Task: estimate the r2SCAN on HSE06 geometries result for a complex of vanadium replacing Si and P replacing C in 4H-SiC (4H polytype, charge +1, spin 1/2, on the quasi-cubic site of C and the quasi-cubic site of Si, about Cs symmetry, nucleus: Si with 4 C at 1.86 to 1.89 Å, 3.22 Å from the atom with the most spin, mean of 2 alike) (remark: the isotropic part lacks core polarization).
Answer: isotropic ²⁹Si hyperfine coupling a -10.7 MHz and axial ²⁹Si hyperfine coupling b (A∥ = a + 2b) -0.95 MHz